| Compound | Symmetry | Functional | Result |
|---|---|---|---|
| C13H10ClN3OS | P-1 | r2SCAN+rVV10 | electron density of states mass 8.6 m_e; effective density of conduction states at 300 K 6.4e+20 per cm³; distance to the next conduction band 0.04 eV; hole mass 42 m_e; hole density of states mass 17 m_e; effective density of valence states at 300 K 1.7e+21 per cm³ |
| CsTlBe<sub>2</sub>F<sub>8</sub> | No. 12 | r²SCAN | electron density of states mass 1.6 m_e; effective density of conduction states at 300 K 5.1e+19 per cm³; distance to the next conduction band 4.37 eV; hole mass 16 m_e; hole density of states mass 23 m_e; effective density of valence states at 300 K 2.7e+21 per cm³ |
| LuCu<sub>3</sub>S<sub>3</sub> | No. 148 | r²SCAN | electron density of states mass 0.96 m_e; effective density of conduction states at 300 K 2.4e+19 per cm³; distance to the next conduction band 0.31 eV; hole mass 0.70 m_e; hole density of states mass 1.3 m_e; effective density of valence states at 300 K 3.7e+19 per cm³ |
| LiCuPa2S5 | Cmc21 | r²SCAN | electron density of states mass 1.1 m_e; effective density of conduction states at 300 K 2.7e+19 per cm³; distance to the next conduction band of its spin 0.02 eV; hole mass 8.5 m_e; hole density of states mass 5.0 m_e; effective density of valence states at 300 K 2.8e+20 per cm³ |
| Li<sub>4</sub>Ho<sub>3</sub>SbSe<sub>8</sub> | No. 166 | r²SCAN | electron density of states mass 1.2 m_e; effective density of conduction states at 300 K 3.2e+19 per cm³; distance to the next conduction band 0.00 eV; hole mass 0.59 m_e; hole density of states mass 1.9 m_e; effective density of valence states at 300 K 6.4e+19 per cm³ |
| Ba<sub>5</sub>SrO<sub>6</sub> | No. 12 | r²SCAN | electron density of states mass 1.1 m_e; effective density of conduction states at 300 K 2.7e+19 per cm³; distance to the next conduction band 0.82 eV; hole mass 1.2 m_e; hole density of states mass 3.0 m_e; effective density of valence states at 300 K 1.3e+20 per cm³ |
| Cs<sub>2</sub>Rb<sub>2</sub>HgP<sub>2</sub> | No. 166 | r2SCAN+rVV10 | electron density of states mass 0.31 m_e; effective density of conduction states at 300 K 4.4e+18 per cm³; distance to the next conduction band 1.05 eV; hole mass 2.8 m_e; hole density of states mass 6.5 m_e; effective density of valence states at 300 K 4.2e+20 per cm³ |
| Mg14NiCoO16 | Pmmm | r2SCAN+U | electron density of states mass 17 m_e; effective density of conduction states at 300 K 1.8e+21 per cm³; distance to the next conduction band of its spin 0.37 eV; hole mass 9.9 m_e; hole density of states mass 9.0 m_e; effective density of valence states at 300 K 6.7e+20 per cm³ |
| F6 Ru1 Sr1 | R$\bar{3}$m | r²SCAN | electron density of states mass 14 m_e; effective density of conduction states at 300 K 1.3e+21 per cm³; distance to the next conduction band of its spin 0.00 eV; hole mass 26 m_e; hole density of states mass 15 m_e; effective density of valence states at 300 K 1.5e+21 per cm³ |
| CaPbMnBr<sub>6</sub> | No. 163 | r2SCAN+U+rVV10 | electron density of states mass 1.1 m_e; effective density of conduction states at 300 K 3e+19 per cm³; distance to the next conduction band of its spin 0.21 eV; hole mass 3.0 m_e; hole density of states mass 3.7 m_e; effective density of valence states at 300 K 1.8e+20 per cm³ |
| Ba<sub>6</sub>P<sub>3</sub>Br<sub>2</sub>Cl | No. 164 | r2SCAN+rVV10 | electron density of states mass 1.1 m_e; effective density of conduction states at 300 K 3.1e+19 per cm³; distance to the next conduction band 0.12 eV; hole mass 4.5 m_e; hole density of states mass 9.8 m_e; effective density of valence states at 300 K 7.8e+20 per cm³ |
| Na2SrZnAs2 | Pmc21 | r²SCAN | electron density of states mass 0.090 m_e; effective density of conduction states at 300 K 6.8e+17 per cm³; distance to the next conduction band 0.90 eV; hole mass 0.50 m_e; hole density of states mass 1.2 m_e; effective density of valence states at 300 K 3.2e+19 per cm³ |
| CmSeCl | No. 62 | r²SCAN | electron density of states mass 0.77 m_e; effective density of conduction states at 300 K 1.7e+19 per cm³; distance to the next conduction band of its spin 0.31 eV; hole mass 1.0 m_e; hole density of states mass 1.4 m_e; effective density of valence states at 300 K 4.1e+19 per cm³ |
| C<sub>10</sub>H<sub>10</sub>N<sub>4</sub>NiS<sub>4</sub> | No. 15 | r2SCAN+rVV10 | electron density of states mass 27 m_e; effective density of conduction states at 300 K 3.5e+21 per cm³; distance to the next conduction band 0.00 eV; hole mass 7.0 m_e; hole density of states mass 5.6 m_e; effective density of valence states at 300 K 3.3e+20 per cm³ |
| Sm<sub>2</sub>Hf<sub>2</sub>O<sub>5</sub>S<sub>2</sub> | No. 139 | r²SCAN | electron density of states mass 0.98 m_e; effective density of conduction states at 300 K 2.4e+19 per cm³; distance to the next conduction band 0.33 eV; hole mass 0.73 m_e; hole density of states mass 2.5 m_e; effective density of valence states at 300 K 9.9e+19 per cm³ |
| Rb4La3CeS8 | R-3m | r2SCAN+rVV10 | electron density of states mass 1.4 m_e; effective density of conduction states at 300 K 4e+19 per cm³; distance to the next conduction band of its spin 0.00 eV; distance to the conduction bottom of the other spin 0.04 eV; hole density of states mass 16 m_e; effective density of valence states at 300 K 1.6e+21 per cm³ |